With r2SCAN+rVV10, we obtain for Ca6AlSb2 (P-62m, #189) an elastic stiffness C11 of 59.3 GPa, an elastic stiffness C12 of 34.3 GPa, an elastic stiffness C13 of 20.8 GPa, an elastic stiffness C33 of 62.1 GPa and an elastic stiffness C44 of 30.4 GPa. With r²SCAN, we obtain for EuFe4Al8 (I4/mmm, #139) an elastic stiffness C11 of 255 GPa, an elastic stiffness C12 of 23.1 GPa, an elastic stiffness C13 of 34.3 GPa, an elastic stiffness C33 of 248 GPa, an elastic stiffness C44 of 65.3 GPa and an elastic stiffness C66 of 67.1 GPa.